Calculated properties

[r2SCAN+rVV10] single Pt atom on free-standing graphene with a divacancy, 4 rim atoms replaced by N and O in turn, relaxed adsorption geometry (remark: the spin state depends on the k-mesh): Hirshfeld moment of Pt = 0.72 μB, net spin moment = 1 μB
[r2SCAN+rVV10] one platinum atom on an unsupported 1T-HfSe2 monolayer with two selenium vacancies, one on each side, at the closest possible distance, activated state for permeation through the membrane (remark: the spin state depends on the k-mesh): Hirshfeld moment of Pt = 0.01 μB, net spin moment = 0 μB